Calculated properties

At the r²SCAN level, Lu2CdS4 (space group Fd-3m, cubic) shows a dNN(Cd–S) of 2.55 Å and a dNN(Lu–S) of 2.68 Å.

At the r²SCAN level, BaW2TeO9 (space group P2_1, monoclinic) (remark: signs depend on the cell's orientation) shows an electronic part of the linear electro-optic coefficient r12 of -0.10 pm/V, an electronic part of the linear electro-optic coefficient r32 of 0.51 pm/V, an electronic part of the linear electro-optic coefficient r22 of 0.20 pm/V, an electronic part of the linear electro-optic coefficient r52 of -0.32 pm/V, an electronic part of the linear electro-optic coefficient r41 of -0.29 pm/V and an electronic part of the linear electro-optic coefficient r43 of 0.45 pm/V.

At the r²SCAN level, La3CuSnS7 (space group P6_3, hexagonal) shows a most intense Raman peak of 343 1/cm, an area percentage of the strongest Raman peak of 41, a scattering efficiency of the strongest Raman line of 2000 ×10⁻⁹ per cm per sr, a differential Raman cross section per unit volume summed over all lines of 4900 ×10⁻⁹ per cm per sr and a Tr(ε∞)/3 of 6.78.

At the r²SCAN level, Gd4Zr3O12 (space group P-1, triclinic) (at a temperature of 300 K) shows a heat-carrier mean free path (median) of 66 nm, a v_median of heat-carrying phonons of 3.1 km s⁻¹ and a median phonon lifetime (heat-carrying modes) of 17 ps.